Computed values

compound; symmetry; theory; volume per atom [Å³ per atom]
NaSi₂O₄(OH); No. 4; r²SCAN+rVV10; 12